First-principles data

| Compound | Space group | System | Functional | Remark | log₁₀ solubility of Cl (Cl/host atomic ratio) at 100 °C | log₁₀ solubility of Cl (Cl/host atomic ratio) at 400 °C | log₁₀ solubility of Cl (Cl/host atomic ratio) at 800 °C |
|---|---|---|---|---|---|---|---|
| Ta (elemental tantalum) | Im-3m, No. 229 | Cl–vacancy complex, vacancies in equilibrium, under 1 bar of Cl2, if no compound forms | PBEsol on rescaled r²SCAN geometries | not checked against measurements | -23.6 | -14.7 | -10.5 |